Within DFT-LDA, polar orthorhombic (Pca21) HfO2 with Y on 6.25% of the cation sites and compensating vacancies on 1.56% of the O sites ((001) film at -2% biaxial strain, one quasi-random Hf30Y2O63 cell, uniform polarization reversal with the polar and spacer layers swapping roles) (remark: the same calculation in r2SCAN+rVV10 missed its lab check; real films switch at far lower fields) is found to have an intrinsic coercive field from the path's steepest slope (forward) of 13.3 MV/cm and an intrinsic coercive field from the path's steepest slope (backward) of 10.1 MV/cm.

polar orthorhombic (Pca21) Hf0.5Zr0.5O2 with Ba on 3.12% of the cation sites and compensating vacancies on 1.56% of the O sites ((001) film at +1% biaxial strain, one quasi-random Zr16Hf15BaO63 cell, uniform polarization reversal with the polar and spacer layers swapping roles) was studied in r2SCAN+rVV10 (remark: this method missed its lab check; real films switch at far lower fields), where its intrinsic coercive field from the path's steepest slope (forward) equals 15.2 MV/cm and its intrinsic coercive field from the path's steepest slope (backward) equals 8.1 MV/cm.

Within r2SCAN+rVV10, polar orthorhombic (Pca21) HfO2 with Y on 12.5% of the cation sites and compensating vacancies on 3.12% of the O sites ((111) film at +2% biaxial strain, one quasi-random Hf28Y4O62 cell, uniform polarization reversal with the polar and spacer layers swapping roles) (remark: this method missed its lab check; real films switch at far lower fields) is found to have an intrinsic coercive field from the path's steepest slope (forward) of 4.0 MV/cm and an intrinsic coercive field from the path's steepest slope (backward) of 1.0 MV/cm.

Within r2SCAN+rVV10, polar orthorhombic (Pca21) Hf0.5Zr0.5O2 with La on 12.5% of the cation sites and compensating vacancies on 3.12% of the O sites ((111) film at +2% biaxial strain, one quasi-random Hf14Zr14La4O62 cell, uniform polarization reversal with oxygen crossing the cation planes, through Pbcm) (remark: this method missed its lab check; the polar phase is strongly distorted; includes an atom's hop to another site; real films switch at far lower fields) is found to have an intrinsic coercive field from the path's steepest slope (forward) of 15.7 MV/cm and an intrinsic coercive field from the path's steepest slope (backward) of 28.6 MV/cm.

Within DFT-LDA, polar orthorhombic (Pca21) ZrO2 with La on 6.25% of the cation sites and compensating vacancies on 1.56% of the O sites ((001) film at -3% biaxial strain, one quasi-random Zr30La2O63 cell, uniform polarization reversal with oxygen crossing the cation planes, through Pbcm) (remark: the same calculation in r2SCAN+rVV10 missed its lab check; real films switch at far lower fields) is found to have an intrinsic coercive field from the path's steepest slope (forward) of 20.4 MV/cm and an intrinsic coercive field from the path's steepest slope (backward) of 17.1 MV/cm.

Within DFT-LDA, wurtzite-structure GaN containing 8.33 at.% zinc and 8.33 at.% hafnium relative to total cations ((0001) film at 0% biaxial strain, one quasi-random Ga40Zn4Hf4N48 cell, uniform polarization reversal through the layered hexagonal structure) (remark: the same calculation in r2SCAN+rVV10 missed its lab check; real films switch at far lower fields) is found to have an intrinsic coercive field from the path's steepest slope (forward) of 37.3 MV/cm and an intrinsic coercive field from the path's steepest slope (backward) of 36.9 MV/cm.

Within r2SCAN meta-GGA, polar orthorhombic (Pca21) ZrO2 with Ga on 6.25% of the cation sites and compensating vacancies on 1.56% of the O sites ((111) film at +1% biaxial strain, one quasi-random Zr30Ga2O63 cell, uniform polarization reversal with the polar and spacer layers swapping roles) (remark: the same calculation in r2SCAN+rVV10 missed its lab check; real films switch at far lower fields) is found to have an intrinsic coercive field from the path's steepest slope (forward) of 4.5 MV/cm and an intrinsic coercive field from the path's steepest slope (backward) of 2.0 MV/cm.

polar orthorhombic (Pca21) HfO2 with Er on 6.25% of the cation sites and compensating vacancies on 1.56% of the O sites ((001) film at -2% biaxial strain, one quasi-random Hf30Er2O63 cell, uniform polarization reversal with oxygen crossing the cation planes, through Pbcm) was studied in DFT (PBEsol) (remark: the same calculation in r2SCAN+rVV10 missed its lab check; real films switch at far lower fields), where its intrinsic coercive field from the path's steepest slope (forward) equals 21.5 MV/cm and its intrinsic coercive field from the path's steepest slope (backward) equals 21.6 MV/cm.